Calculated properties

[DFT-r2SCAN] Na2CdSbS4 (No. 81): formation energy from the elements = -0.7 eV per atom